Calculated properties

Crystal & Space group & Case & Method & Remark & ΔH_f [eV/atom] \\
\hline
CdZn₃O₄ & Cm & P1 configuration, 46% heteroatomic pairs & SevenNet-0+D3(BJ) (machine-learned potential) & - & -1.35 \\
WTa₅Cr₂N₈ & C2/m & ferromagnetic configuration & GGA-PBE & doubtful: it includes the strain energy of another functional's geometry & -0.71 \\